First-principles data

[AM05] calcium indate (space group Cmcm, no. 63), nitrogen substituting for oxygen (next to 2 Ca and 3 In), 1-in-16 replacement: total magnetic moment per cell = 1 μB, largest on-site spin moment = 0.589 μB
[r2SCAN+SOC] Cu₃Ba₃Si₂ (space group R3̄m, no. 166), neutral missing barium atom (18-fold site), relative to the pure elements, supercell of 32 atoms (remark: doubtful: it includes the strain energy of another functional's geometry): formation energy = 0.6 eV
[mTASK] MgGaAlS3Se (space group P1): CBM effective mass = 0.69 m_e
[LDA] (110) AlCoTaLi surface (space group F4̄3m, no. 216), 4.2 Å thick: work function Φ = 3.4 eV
[r2SCAN] La3Pd4Ge4 (space group C2/m), Bi substituting for Ge (5-fold site), 1 in 12: lattice parameter a = 6.193 Å, cell parameter along the b axis = 25.15 Å, c = 4.315 Å, ⟨dNN⟩ (dopant site, 5-fold coordination) = 2.775 Å, ΔV/V (per-atom volumes) = 2.222 %
[PBEsol] InAgPdRh (space group F4̄3m, no. 216): lowest optical phonon frequency at Γ (imaginary shown as negative) = 143.8 1/cm
[vdW-DF3-opt1] (100) BiHfMg surface (space group P4/nmm, no. 129), 6.5 Å thick (remark: doubtful: it includes the strain energy of another functional's geometry): specific surface energy = 1.2 J/m2
[PBEsol] Al₂Ir₂Mn₂VTa (space group P4̄m2, no. 115), neutral antisite iridium on the vanadium sublattice, relative to the pure elements, supercell of 32 atoms: formation energy = 1.6 eV
[r2SCAN] La4Ag3Sn (space group I4/mmm), (100) surface, 13.5 Å film: computed band gap = 0.0 eV
[r2SCAN] Sr2ZnNSb (space group P21/m), Cd substituting for Zn, 1 in 8: substitution energy E_sub = 0.7 eV
[r2SCAN+D3(BJ)] BaSrSI2 (space group P1): harmonic mean of the directional hole effective masses = 0.867 m_e, ΔE_mix vs. R3̄m Sr₂SI₂ and R3̄m Ba₂SI₂ = 6.849 meV atom⁻¹
[r2SCAN+SOC] AlGa₄PSb₄ (space group R3m, no. 160), silicon substituting for gallium (site 3 of 4), 1-in-12 replacement: N(E) within ~0.4 eV of EF = 0.179 states/eV per atom